First-principles data

MnCoPt2Pd2Ni2 in Pmmm (2/2 superlattice) was studied in PBE, where its near-Fermi-level density of states (DOS, window half-width ≈ 0.4 eV) equals 1.109 states/eV per atom, its electron spin polarization in an energy window around E_F equals -34.97 % and its largest single-site spin moment (m_max) equals 3.559 Bohr magnetons. Within PBE, Mo3Ir in Pm-3n is found to have a near-Fermi-level density of states (DOS, window half-width ≈ 0.4 eV) of 1.082 states/eV per atom. Within PW91, WSiC2 in P63mc is found to have a near-Fermi-level density of states (DOS, window half-width ≈ 0.4 eV) of 0.404 states/eV per atom. silver (Ag) in Fm-3m was studied in PBEsol, where its near-Fermi-level density of states (DOS, window half-width ≈ 0.4 eV) equals 0.261 states/eV per atom, its Drude ħω_p (rms average over x, y and z) equals 9.230 eV and its directionally averaged resistivity–mean free path product equals 8.314 10⁻¹⁶ Ω m². When Ag (Fm-3m) is measured, the plasma energy is 9.2 eV (optical constants). Within r²SCAN+rVV10, HfTiSi2 in Cmmm is found to have a near-Fermi-level density of states (DOS, window half-width ≈ 0.4 eV) of 0.515 states/eV per atom. Within AM05, ZrTiSiGe in Pm (1 + 1 superlattice) is found to have a near-Fermi-level density of states (DOS, window half-width ≈ 0.4 eV) of 0.384 states/eV per atom. Within LDA, YNiO3 in P63/mmc (remark: doubtful) is found to have a near-Fermi-level density of states (DOS, window half-width ≈ 0.4 eV) of 0.557 states/eV per atom. L12 Ni3Ga was studied in LDA, where its near-Fermi-level density of states (DOS, window half-width ≈ 0.4 eV) equals 0.976 states/eV per atom, its electron spin polarization in an energy window around E_F equals -29.07 % and its largest single-site spin moment (m_max) equals 0.245 Bohr magnetons. MnNiAs in Pmm2 was studied in PBE, where its near-Fermi-level density of states (DOS, window half-width ≈ 0.4 eV) equals 0.652 states/eV per atom, its electron spin polarization in an energy window around E_F equals -31.09 % and its largest single-site spin moment (m_max) equals 2.838 Bohr magnetons. lithium (Li) in Fm-3m was studied in LDA, where its near-Fermi-level density of states (DOS, window half-width ≈ 0.4 eV) equals 0.466 states/eV per atom. Ga2Al2SiCO2 in P3m1 (2/2 superlattice) was studied in TPSS, where its near-Fermi-level density of states (DOS, window half-width ≈ 0.4 eV) equals 0.238 states/eV per atom. Within PBEsol+SOC, AlAg in P4/mmm (3 + 3 superlattice) is found to have a near-Fermi-level density of states (DOS, window half-width ≈ 0.4 eV) of 0.364 states/eV per atom. Ta2TiWC2N2 in P3m1 (2 + 2 superlattice) was studied in PBE, where its near-Fermi-level density of states (DOS, window half-width ≈ 0.4 eV) equals 0.407 states/eV per atom. Within PBEsol, Nb6GaSb in Pm-3 (1/1 superlattice) (remark: doubtful) is found to have a near-Fermi-level density of states (DOS, window half-width ≈ 0.4 eV) of 1.059 states/eV per atom. NiPdAgSn in P4/mmm (2 + 2 superlattice) was studied in PBE, where its near-Fermi-level density of states (DOS, window half-width ≈ 0.4 eV) equals 0.482 states/eV per atom. Within PBE+rVV10L, TaNbCS in Imm2 is found to have a near-Fermi-level density of states (DOS, window half-width ≈ 0.4 eV) of 0.200 states/eV per atom. Within RPBE, Mg3In3SiGe in P1 (2/2 superlattice) is found to have a near-Fermi-level density of states (DOS, window half-width ≈ 0.4 eV) of 0.376 states/eV per atom. Within r2SCAN, tungsten mononitride (WN) in P63/mmc is found to have a near-Fermi-level density of states (DOS, window half-width ≈ 0.4 eV) of 0.417 states/eV per atom. θ-tantalum nitride in P-6m2 was studied in r2SCAN, where its near-Fermi-level density of states (DOS, window half-width ≈ 0.4 eV) equals 0.040 states/eV per atom. ScVAlAs in Pm was studied in optB86b-vdW, where its near-Fermi-level density of states (DOS, window half-width ≈ 0.4 eV) equals 0.606 states/eV per atom. Within PBEsol, Th2P2SeS in P4mm (1/1 superlattice) (remark: doubtful: the cells may differ in a second way, such as a distortion that only some of them made, so their differences needn't come from the stated change) is found to have a near-Fermi-level density of states (DOS, window half-width ≈ 0.4 eV) of 0.332 states/eV per atom. Within r2SCAN, HfScV2Al4Sb4 in C222 (1 + 1 superlattice) is found to have a near-Fermi-level density of states (DOS, window half-width ≈ 0.4 eV) of 0.475 states/eV per atom. VMoSSeTe2 in P3m1 (1/1 superlattice) was studied in PBE+D3(BJ), where its near-Fermi-level density of states (DOS, window half-width ≈ 0.4 eV) equals 0.342 states/eV per atom, its electron spin polarization in an energy window around E_F equals -23.76 % and its largest single-site spin moment (m_max) equals 0.700 Bohr magnetons. Within revTPSS, rock-salt zirconium nitride in Fm-3m is found to have a near-Fermi-level density of states (DOS, window half-width ≈ 0.4 eV) of 0.318 states/eV per atom.